| Compound | Space group | System | Functional | Result |
|---|---|---|---|---|
| BiCu4Pd | F-43m, #216 | - | WC | density of states within about 0.2 eV of the Fermi level 0.401 states/eV per atom |
| AlLi3 | Fm-3m, #225 | - | DFT-HSE06 | density of states within about 0.2 eV of the Fermi level 0.356 states/eV per atom; mean Fermi velocity 9.393 10⁵ m/s |
| La3ZnIn2 | P4/mmm | +2.25% biaxial strain in the (001) plane, other dimensions held | r2SCAN+SOC | density of states within about 0.2 eV of the Fermi level 0.842 states/eV per atom; energy relative to the unstrained cell 9.458 meV/atom; mean in-plane stress, positive in tension 2.165 GPa |
| ReIn | P6/mmm | - | HISS | density of states within about 0.2 eV of the Fermi level 0.269 states/eV per atom; shear modulus (Hill average) 89.02 GPa; Young's modulus (Hill average) 229.4 GPa; elastic constant C11 380.7 GPa; elastic constant C12 165.5 GPa; elastic constant C13 59.88 GPa |
| LaYRu2Co2B4 | C222 | +1.5% uniaxial strain along [100] | r2SCAN+SOC | density of states within about 0.2 eV of the Fermi level 0.235 states/eV per atom; energy relative to the unstrained cell 2.877 meV/atom; uniaxial stress, positive in tension 4.409 GPa |
| Ga2Sc2La | I4/mmm, #139 | - | DFT-PBEsol | density of states within about 0.2 eV of the Fermi level 0.862 states/eV per atom; shear modulus (Hill average) 37.05 GPa; Young's modulus (Hill average) 94.06 GPa; elastic constant C11 91.93 GPa; elastic constant C12 57.61 GPa; elastic constant C13 46.95 GPa |
| NbB4 | Immm, #71 | - | DFT-HSE06 | density of states within about 0.2 eV of the Fermi level 0.243 states/eV per atom; shear modulus (Hill average) 212.9 GPa; Young's modulus (Hill average) 501.8 GPa; Poisson's ratio (Hill average) 0.178; longitudinal speed of sound in a polycrystal 10.40 km/s; transverse speed of sound in a polycrystal 6.507 km/s |
| Ti2Ta3N5 | P-6m2, #187 | - | DFT (LDA) | density of states within about 0.2 eV of the Fermi level 0.527 states/eV per atom; largest spin moment on one atom 0.000 μB |